* Li4GeS4 [I-4]: r²SCAN volumetric mass density 2.09 g cm⁻³, energy of cohesion 3.61 eV per atom [measured: Li4GeS4 (orthorhombic, Pnma): density = 2.248 g/cm³ (X-ray density)]
* Cs2BiBr6 [Fm-3m]: r2SCAN+rVV10 volumetric mass density 4.93 g cm⁻³, energy above the convex hull of competing phases 27 meV atom⁻¹, energy of cohesion 2.77 eV per atom, N(E_F) 0.42 per eV per atom
* MoVB4 [P6/mmm]: r²SCAN volumetric mass density 6.39 g cm⁻³, energy above the convex hull of competing phases 89 meV atom⁻¹, energy of cohesion 6.37 eV per atom, N(E_F) 0.38 per eV per atom
* AlTlCsF5 [P-6m2]: r²SCAN volumetric mass density 4.99 g cm⁻³, energy above the convex hull of competing phases 41 meV atom⁻¹, energy of cohesion 4.53 eV per atom
* GaMn2CuTe4 [I-42m]: r2SCAN+rVV10 volumetric mass density 5.45 g cm⁻³, energy above the convex hull of competing phases 24 meV atom⁻¹, energy of cohesion 3.43 eV per atom
* AlIn2F5 [P4/mmm]: r²SCAN volumetric mass density 4.05 g cm⁻³, energy above the convex hull of competing phases 92 meV atom⁻¹, energy of cohesion 4.38 eV per atom
* La2Ba3As4 [P63/mcm]: r²SCAN volumetric mass density 5.39 g cm⁻³, energy above the convex hull of competing phases 397 meV atom⁻¹, energy of cohesion 3.99 eV per atom, N(E_F) 0.10 per eV per atom
* FeMnBa2O6 [Cc]: r2SCAN+U volumetric mass density 6.14 g cm⁻³, energy above the convex hull of competing phases 30 meV atom⁻¹